According to r2SCAN+U, NaDyCu6O8 (Pm-3) has a ΔHf of -1.4 eV per atom.